{"formula": "trigonal Ag2 Mg1 Te2", "sg": "P-3m1, #164", "xc": "r2SCAN", "ρ [g/cm^3]": 6.51, "energy relative to competing phases [meV per atom]": 45, "energy of cohesion [eV atom⁻¹]": 2.83}
{"formula": "trigonal Al1 K1 O8 S2", "sg": "P-3, #147", "xc": "r2SCAN", "ρ [g/cm^3]": 2.78, "energy of cohesion [eV atom⁻¹]": 4.82, "lab value": "Al1 K1 O8 S2 (P321): density = 2.75 g/cm³"}
{"formula": "rhombohedral Au1 S2 V1", "sg": "R-3m, #166", "case": "NSP calculation", "xc": "r2SCAN", "ρ [g/cm^3]": 7.59, "energy of cohesion [eV atom⁻¹]": 4.23, "DOS at the Fermi level [per eV per atom]": 0.469}
{"formula": "cubic Au3 Bi4 La3", "sg": "I-43d, #220", "xc": "PBE", "ρ [g/cm^3]": 10.75, "energy relative to competing phases [meV per atom]": -67, "energy of cohesion [eV atom⁻¹]": 4.03}
{"formula": "hexagonal Mo3 Rb1 S3", "sg": "P63/m, #176", "xc": "r2SCAN+rVV10", "ρ [g/cm^3]": 5.10, "energy of cohesion [eV atom⁻¹]": 4.96}
{"formula": "rhombohedral In2 S5 Zn2", "sg": "R3m, #160", "xc": "r2SCAN+rVV10", "ρ [g/cm^3]": 4.41, "energy relative to competing phases [meV per atom]": 86, "energy of cohesion [eV atom⁻¹]": 3.45}
{"formula": "hexagonal As2 Ni1 Y2", "sg": "P63/mmc, #194", "xc": "r2SCAN", "ρ [g/cm^3]": 6.22, "energy relative to competing phases [meV per atom]": 36, "energy of cohesion [eV atom⁻¹]": 5.14, "DOS at the Fermi level [per eV per atom]": 0.24}
{"formula": "monoclinic Cl1 I1 Pt1", "sg": "C2/c, #15", "xc": "r2SCAN+D4", "ρ [g/cm^3]": 6.75, "energy relative to competing phases [meV per atom]": 48}
{"formula": "orthorhombic Cs1 K4 O3 Rb1", "sg": "Ama2, #40", "xc": "r2SCAN", "ρ [g/cm^3]": 3.44, "energy relative to competing phases [meV per atom]": 21, "energy of cohesion [eV atom⁻¹]": 2.60}
{"formula": "TiNiSi-type MnNiGe", "xc": "r2SCAN+rVV10", "ρ [g/cm^3]": 7.94, "energy of cohesion [eV atom⁻¹]": 4.48, "DOS at the Fermi level [per eV per atom]": 0.41}
{"formula": "hexagonal Gd1 Ni3 Sn2", "sg": "P6/mmm, #191", "xc": "PBE", "ρ [g/cm^3]": 8.79, "energy relative to competing phases [meV per atom]": 106, "energy of cohesion [eV atom⁻¹]": 4.39, "DOS at the Fermi level [per eV per atom]": 0.79}
{"formula": "tetragonal F4 Hg1 Rb2", "sg": "I4/mmm, #139", "xc": "r2SCAN", "ρ [g/cm^3]": 5.14, "energy relative to competing phases [meV per atom]": -11}
{"formula": "hexagonal Hg2 Lu1", "sg": "P6/mmm, #191", "xc": "r2SCAN", "ρ [g/cm^3]": 14.00, "energy relative to competing phases [meV per atom]": 15, "energy of cohesion [eV atom⁻¹]": 2.12, "DOS at the Fermi level [per eV per atom]": 0.50}
{"formula": "orthorhombic Cu1 Li3 Mn4 O12", "sg": "Imm2, #44", "xc": "r2SCAN", "ρ [g/cm^3]": 4.52, "energy relative to competing phases [meV per atom]": 245, "energy of cohesion [eV atom⁻¹]": 4.40, "DOS at the Fermi level [per eV per atom]": 0.31}
{"formula": "rhombohedral Mn1 O7 Pt3", "sg": "R-3, #148", "xc": "r2SCAN+U+rVV10", "ρ [g/cm^3]": 9.09, "energy relative to competing phases [meV per atom]": 172}
{"formula": "TlBa2GdTe4", "sg": "Fmm2", "xc": "r2SCAN+rVV10", "ρ [g/cm^3]": 6.07, "energy of cohesion [eV atom⁻¹]": 4.22}
{"formula": "cubic Hf1 Ir1 Ni4", "sg": "F-43m, #216", "xc": "r2SCAN", "ρ [g/cm^3]": 13.49, "energy relative to competing phases [meV per atom]": -1, "energy of cohesion [eV atom⁻¹]": 5.76, "DOS at the Fermi level [per eV per atom]": 0.63}
{"formula": "Na2AuBO4", "sg": "P42/m", "xc": "r2SCAN", "ρ [g/cm^3]": 5.72, "energy relative to competing phases [meV per atom]": 107, "energy of cohesion [eV atom⁻¹]": 4.45}
{"formula": "orthorhombic Pa1 Pt2 Y1", "sg": "Pmma, #51", "xc": "r2SCAN", "ρ [g/cm^3]": 13.29, "energy of cohesion [eV atom⁻¹]": 6.64, "DOS at the Fermi level [per eV per atom]": 0.805}
{"formula": "monoclinic Be1 Li1 O4 P1", "sg": "Pc, #7", "xc": "r2SCAN", "ρ [g/cm^3]": 2.69, "energy of cohesion [eV atom⁻¹]": 5.57}
{"formula": "triclinic Co3 Cu1 O12 Y4", "sg": "P-1, #2", "xc": "r2SCAN+U", "ρ [g/cm^3]": 6.25, "energy relative to competing phases [meV per atom]": 7}
{"formula": "orthorhombic CdSnO3", "xc": "r2SCAN", "ρ [g/cm^3]": 7.65, "energy relative to competing phases [meV per atom]": 9, "energy of cohesion [eV atom⁻¹]": 4.21, "lab value": "density = 7.615 g/cm³ (perovskite type, X-ray cell volume)"}
{"formula": "monoclinic Ag2 Mn3 O8", "sg": "C2/m, #12", "xc": "r2SCAN+U", "ρ [g/cm^3]": 5.77, "energy relative to competing phases [meV per atom]": 36, "DOS at the Fermi level [per eV per atom]": 0.21}
{"formula": "monoclinic F6 La1 Lu1", "sg": "C2, #5", "xc": "r2SCAN", "ρ [g/cm^3]": 7.19, "energy relative to competing phases [meV per atom]": 46, "energy of cohesion [eV atom⁻¹]": 6.10}
{"formula": "triclinic Fe2 O7 V2", "sg": "P-1, #2", "xc": "r2SCAN", "ρ [g/cm^3]": 4.85, "energy of cohesion [eV atom⁻¹]": 5.68}
{"formula": "Mg2NiCo2O5", "sg": "P-1", "xc": "r2SCAN+U", "ρ [g/cm^3]": 5.36, "energy relative to competing phases [meV per atom]": 10}
{"formula": "monoclinic Na1 Ni2 O4", "sg": "P21/m, #11", "xc": "r2SCAN+U", "ρ [g/cm^3]": 4.42, "energy relative to competing phases [meV per atom]": -12}
{"formula": "tetragonal Co1 Fe1 Sc1", "sg": "P4122, #91", "xc": "PBE", "ρ [g/cm^3]": 6.28, "energy relative to competing phases [meV per atom]": -12, "energy of cohesion [eV atom⁻¹]": 5.01, "DOS at the Fermi level [per eV per atom]": 0.79}
{"formula": "Mn7ThO12", "sg": "Pm", "xc": "r2SCAN", "ρ [g/cm^3]": 6.46, "energy relative to competing phases [meV per atom]": 96, "energy of cohesion [eV atom⁻¹]": 5.43, "DOS at the Fermi level [per eV per atom]": 0.16}
{"formula": "TiAuGa", "sg": "F-43m", "xc": "r2SCAN", "ρ [g/cm^3]": 9.44, "energy relative to competing phases [meV per atom]": 12, "energy of cohesion [eV atom⁻¹]": 4.10}
{"formula": "trigonal Ca1 I2 In2 Te2", "sg": "P3m1, #156", "xc": "r2SCAN+rVV10", "ρ [g/cm^3]": 4.90, "energy relative to competing phases [meV per atom]": 7, "energy of cohesion [eV atom⁻¹]": 3.24}
{"formula": "cubic K2 Pb2 S3", "sg": "I213, #199", "xc": "r2SCAN+rVV10", "ρ [g/cm^3]": 4.68, "energy of cohesion [eV atom⁻¹]": 3.42}